Compound, Symmetry, Theory, "Speed of sound (shear waves, polycrystal) [km s⁻¹]", Debye temperature (elastic) [K]
BaZrN2, R-3m, PBEsol, 3.705, 489.9
ordered PtAl0.75Ga0.25Ge, P-43m, PET-OMat-S (machine-learned potential), 1.598, 205.6
MoPd3Se8, R-3, SevenNet-l3i5 (machine-learned potential), 1.470, 181.9
MoCo4Al3, P4/mmm, HSE06, 3.785, 537.3
In3Sn2GeSb3, R3, SevenNet-l3i5 (machine-learned potential), 1.311, 141.5
ordered Sn0.125Si0.875, Cmm2, r2SCAN, 3.985, 464.5
ordered SrPbGeSb1.5As0.5, Cm, MACE-MPA-0 (machine-learned potential), 1.499, 157.8
ordered Mg0.5Cd0.25Zn0.25Se, Cm, HSE06, 2.082, 234.3
SnSi3O8, Immm, PBEsol, 5.384, 858.5
ordered Ga0.25Al0.75P0.5Sb0.5, P-4m2, PBEsol, 3.048, 348.7
Be2Si2BiSb3, C2, PET-OMAD-S (machine-learned potential), 2.479, 281.1
Cd5STeSe3, P1, PET-OMAD-S (machine-learned potential), 1.617, 177.6
ordered FrRbAg2Te0.5Se1.5, Cm, PET-MAD-S 1.6+D3(BJ) (machine-learned potential), 1.529, 159.6
LuSc3Zn2In2, I4mm, PET-OMAD-S (machine-learned potential), 2.211, 269.2
Ti8Mg3Cd, C2/m, PET-MAD-S 1.6 (machine-learned potential), 2.841, 357.1
Ir10CoNi, I4/mmm, PET-OMat-S (machine-learned potential), 3.034, 416.2
Sr2Ca4Te3Se3, C2/m, MACE-MPA-0 (machine-learned potential), 2.481, 259.3
ordered In0.2Ga0.2Al0.6N, R3m, PBEsol, 4.435, 649.8
ordered ScAgAl0.75In0.25, Imm2, PET-OMat-S (machine-learned potential), 2.667, 328.1
Cu5NiSn3Sb3, R3, PET-OMat-S (machine-learned potential), 1.845, 230.8
ordered MgSn0.5Ge0.5P2, I-4, PET-OMAD-S (machine-learned potential), 2.871, 334.6
ordered Zn0.5Cd1.5As2O7, C2, PBEsol, 2.420, 343.6
AlBN2, Pmc21, PBEsol, 7.035, 1159
Fe6SnSi, P4/mmm, PBEsol, 2.994, 439.7